Calculated properties

gallium arsenide (GaAs) in F-43m, no. 216, 1/2[1-10](111) slip, shuffle set, n = 2×10²⁰ cm⁻³; PBEsol on r²SCAN geometries (remark: not checked against measurements); unstable stacking fault energy γ_usf with in-plane relaxation also allowed 992 mJ/m²